{"compound": "aluminum nitride (AlN)", "system": "H–vacancy complex (H_i–V_Al), charge 0, spin 1, about Cs symmetry, nucleus: Al with 4 N at 1.84 to 1.92 Å, 4.55 Å from the atom with the most spin", "method": "HSE", "²⁷Al nuclear quadrupole coupling constant (NQCC) [MHz]": -5.28, "asymmetry parameter η": 0.48, "Voronoi atomic spin population ρ [electrons]": 0.002, "PAW-sphere s spin population of the atom [electrons]": -0.001, "d-projected spin magnetization within the atom's PAW sphere [electrons]": 0.002}
{"compound": "α-Al2O3", "space_group": "R-3c", "system": "vacancy of Al, charge 0, spin 3/2, about C3 symmetry, nucleus: Al with 6 O at 1.76 to 2.08 Å, 1.94 Å from the atom with the most spin, mean of 3 alike", "method": "HSE", "remark": "the ground state is unsure", "²⁷Al nuclear quadrupole coupling constant (NQCC) [MHz]": -5.74, "asymmetry parameter η": 0.52, "Voronoi atomic spin population ρ [electrons]": -0.006, "PAW-sphere s spin population of the atom [electrons]": -0.002, "local p-channel spin population (PAW-sphere projection) [electrons]": -0.003, "d-projected spin magnetization within the atom's PAW sphere [electrons]": -0.001}